Simulation summary

PBEsol gives tetragonal Bi2Zr2Sc4ON (space group #139) an atomic volume of 18 Å3/atom.
PBEsol predicts that rhombohedral Al2Mg3O6 (space group #160) has a theoretical E_g of 3.6 eV.
r²SCAN+D3(BJ) gives trigonal Sn3S2Se2Te2 (space group #156) (on the lattice of Pt3S2Se2Te2) a minimum optical phonon frequency ω_min at the Γ point (imaginary modes negative) of 46.51 cm^-1.
PET-OMat-S (machine-learned potential) gives rhombohedral Zn3HgS2Te2 (space group #160) an atomic volume of 26 Å3/atom.
BEEF-vdW gives trigonal Zn3CdSe3Te (space group #156) (remark: without LO-TO splitting) a highest Γ-point phonon frequency of 210 cm^-1.
PBEsol on HSE06 bands+SOC predicts that orthorhombic Ga2Se3 has an electron mobility (directional average, 300 K) of 490.1 cm²/(V s) and a μ_p at 300 K (isotropic average) of 19.86 cm²/(V s). Measurements on Ga2Se3 (α, F-43m) find an electron mobility of 10 cm²/(V s) and a hole mobility of 10 cm²/(V s) (300 K, p-type).
PET-OMAD-S (machine-learned potential) predicts that monoclinic Mg3BeSeTe3 (space group #8) has an atomic volume of 28 Å3/atom.
HSE06 predicts that 10H-ZnS (-1.5% biaxial strain in the (11-20) plane) has a theoretical E_g of 3.4 eV. Experiment gives unstrained ZnS (phase not stated) a band gap of 3.54 eV (bulk).
r²SCAN+D3(BJ) predicts that SrAs2Sc2O7 (space group R32) has an electron band mass of 5.10 m₀.
r²SCAN predicts that rhombohedral CaMgO2 (space group #166) (-0.8% biaxial strain in the (0001) plane) has a minimum optical phonon frequency ω_min at the Γ point (imaginary modes negative) of 215.8 cm^-1, an orientationally averaged electronic relative permittivity ε_r,∞ of 3.383, a long-wavelength index of refraction (isotropic average) of 1.839 and a birefringence Δn (n_e − n_o) of 0.004.
HSEsol gives cubic AlTi3C (space group #221) (+2.25% uniaxial strain along [110]) a minimum optical phonon frequency ω_min at the Γ point (imaginary modes negative) of 214.2 cm^-1.
HSE06 predicts that tetragonal Al2PBi (space group #122) has a theoretical E_g of 1.5 eV.
rSCAN predicts that monoclinic Pb4Br4ICl3 (space group #8) (remark: doubtful: it includes the strain energy of another functional's geometry) has a mixing enthalpy with respect to P21/m PbBrI and P21/m PbBrCl of 23.94 meV per atom.
r²SCAN predicts that γ-CuTi-type AgTi (remark: doubtful) has a DOS within ~0.2 eV of E_F of 0.497 states/eV per atom and a mean carrier speed at the Fermi energy of 2.739 10⁵ m/s.
TASK predicts that rhombohedral AlBi3S6 (space group #160) has a directional harmonic mean hole mass ⟨1/m_h*⟩⁻¹ of 0.668 m₀.
RS-DDH gives rhombohedral MnCaF6 (space group #166) (on the lattice of SrMnF6) a theoretical E_g of 6.8 eV.